compound & space group & theory & formation energy [eV per atom] \\
\hline
defect chalcopyrite Al2CdS4 & I-4 & PET-OMat-S (machine-learned potential) & -0.98 \\